Calculated properties

Formula; Symmetry; Case; Theory; Remark; Result
zircon-type hafnium orthosilicate; -; Ti(Hf)–B(Si) complex; PBE0; "the host may rearrange around B_Si–Ti_Hf(+1); the host may rearrange around B_Si–Ti_Hf(+2)"; transition level above valence band (+2/+1) 0.54 eV
monoclinic HfO2; P21/c; S on O's site next to a vacancy of O; PBE0; "S_O–v_O(+6) is lower with its parts further apart; S_O–v_O(+6) has rearranged away from the named sites; S_O–v_O(+6) may not be converged; the host may rearrange around S_O–v_O(+6); a level of S_O–v_O may be missing"; binding energy (positive if they attract) (S_O(+4) + v_O(+2) → S_O–v_O(+6)) -1.06 eV
anatase titania; I41/amd; Al(i); DD-RSH-CAM; -; emission width at 300 K (hole capture at charge +2) 0.78 eV
LaCo6Si4; P-6m2; (10-10)-oriented surface, outermost layer La, subsurface Co and, on the other side, outermost layer 2 Co, subsurface Si, Si, 2 Co and Co; DFT (r2SCAN); -; "mean surface energy 2.02 J/m²; mean tensile surface stress averaged over directions 0.9 N/m"
brannerite-type ZnV2O6; C2/m; N on O's site, site 4i at 0.35 0 0.89; r²SCAN with HSE06 band edges; -; "transition level above valence band (+3/+2) 1.57 eV; transition level below conduction band (+3/+2) 2.25 eV"
CsCuS4; P212121; O(S), 4a (0.18, 0.9, 0.1), allowed μi giving the lowest defect ΔHf; r²SCAN+rVV10 with HSE06 band edges; further charges may be stable; formation energy with Fermi level in mid gap 1.46 eV
CuNiCr2O8; C2/m; (1 0 0)-oriented surface, outermost layer O, subsurface O and Cr, from the bulk band edges; r²SCAN+U; -; electron affinity 7.1 eV
Ga4AsP3; P-43m; V(Ga); r²SCAN with HSE06 band edges; further charges may be stable; emission width at 300 K (hole capture at charge -3) 0.23 eV
yttrium thiophosphate (YPS4); I41/acd; (1 0 1)-oriented surface, outermost layer 3 S, subsurface Y2S2 and 2 S; DFT (r2SCAN); -; tensile surface stress averaged over directions 0.1 N/m
Cu2SiO3; Imm2; V(O), defect at 4d (0, 0.13, 0.25), synthesis conditions under which it forms most readily; r²SCAN with HSE06 band edges; "further charges may be stable; By its imaginary polar vibration the perfect crystal would distort at 0 K, and these numbers are for the undistorted form"; formation energy with Fermi level in mid gap 1.82 eV
Te2SeO7; Pmn21; (100) surface, ending in O (out of TeO) over Te (out of TeO), O, SeO3, O, TeO, TeO and O, from the bulk band edges; r²SCAN+rVV10; -; ionization potential 7.1 eV
MgSeO4; Cmcm; N on O's site, site 8g at 0.25 0.47 0.25; r²SCAN with HSE06 band edges; further charges may be stable; "zero phonon line (hole capture at charge -1) 2.92 eV; relaxation energy (hole capture at charge -1) 1.15 eV; mean phonon energy (hole capture at charge -1) 71 meV; lower bound on the Huang Rhys factor (hole capture at charge -1) 16.3; classical barrier to nonradiative capture (hole capture at charge -1) 0.68 eV; emission peak if radiative (hole capture at charge -1) 1.76 eV"
PtS2; R-3m; As on S's site; hybrid DFT (HSE06); -; "transition level above valence band (+1/0) 0.19 eV; transition level below conduction band (+1/0) 1.57 eV; transition level above valence band (0/-1) 0.72 eV; transition level below conduction band (0/-1) 1.04 eV"
CaSiP2; P41212; (1 0 2)-oriented surface, outermost layer 2 Ca (out of Ca3Si), subsurface Si (out of Ca3Si) and P, from the bulk band edges; hybrid DFT (HSE06); -; ionization potential 4.8 eV
magnesium orthogermanate (Mg2GeO4); Fd-3m; small hole polaron; DFT (r2SCAN); -; "trapping energy 0.64 eV; level above valence band 1.87 eV; distortion energy 1.23 eV; hopping barrier 0.06 eV"
BaSnSiSe4; P21/m; (1 0 -1)-oriented surface, outermost layer Sn, subsurface Se, from the bulk band edges; r²SCAN+rVV10; -; electron affinity 2.8 eV